compound; symmetry; system; theory; calculated band gap [eV]
AlGaInP3(11-20) surface; P3m1, #156; 6.0 Å thick film; HSE06@PBE; 1.30
SnGeSeTe; Pm; sheet, 1 layer; rev-vdW-DF2; 0.52